Simulation summary

[LAK with a full core hole on r2SCAN geometries] a-InGaZnO₄ obtained at a quenching rate of 3 K ps⁻¹, O atom (neighbours Ga at 1.90 Å (which has 4 O), In at 2.18 Å (5 O), In at 2.27 Å (6 O), In at 2.27 Å (5 O)), quenched, defect-free, sample ID 3, 1 eV broadening applied, energy calibrant: measured ZnO peak (remark: not checked against measurements; a learned potential made the glass): oxygen K-edge photoabsorption cross section at peak 1 of 3 = 1.23 Mb, O K-edge XAS peak cross-section (peak 2 of 3) = 0.73 Mb, photoabsorption cross-section σ at the 3rd of 3 O K-edge peaks = 0.39 Mb
[r2SCAN with half a core hole] a-GaZnO (Ga:Zn = 1:2), O atom (neighbours Ga at 1.84 Å (which has 4 O), Ga at 1.89 Å (4 O), Ga at 1.90 Å (4 O)), quenched, defect-free, sample ID 2, 1 eV broadening applied, energy calibrant: measured ZnO peak (remark: not checked against measurements; a learned potential made the glass): oxygen K-edge photoabsorption cross section at peak 1 of 2 = 0.98 Mb, O K-edge XAS peak cross-section (peak 2 of 2) = 1.61 Mb
[r2SCAN with half a core hole] a-InZnO (In:Zn = 1:2), O atom (neighbours Zn at 2.01 Å (which has 4 O), Zn at 2.03 Å (5 O), In at 2.05 Å (4 O), In at 2.25 Å (4 O); 2.44 Å from the defect) at an O vacancy (charge 0; the missing O was bonded to 4 In; nearest metals In at 1.7 Å, In at 1.8 Å, In at 2.5 Å, Zn at 2.9 Å and In at 2.9 Å), broadening of 1 eV, energy axis shifted so the ZnO peak matches experiment (remark: not checked against measurements; a learned potential made the glass; includes a lasting rearrangement of the glass): oxygen K-edge photoabsorption cross section at peak 1 of 4 = 0.76 Mb, O K-edge XAS peak cross-section (peak 2 of 4) = 0.80 Mb, photoabsorption cross-section σ at the 3rd of 4 O K-edge peaks = 0.83 Mb, O K-edge XAS intensity at the top of peak 4 of 4 (as a cross section) = 0.71 Mb
[LAK with a full core hole on r2SCAN geometries] a-InGaO (In:Ga = 1:5), O atom (neighbours Ga at 1.88 Å (which has 4 O), Ga at 1.91 Å (4 O), In at 2.14 Å (5 O)), quenched, defect-free, sample ID 8, 1 eV broadening applied, energy calibrant: measured ZnO peak (remark: not checked against measurements; a learned potential made the glass): oxygen K-edge photoabsorption cross section at peak 1 of 2 = 1.30 Mb, O K-edge XAS peak cross-section (peak 2 of 2) = 0.83 Mb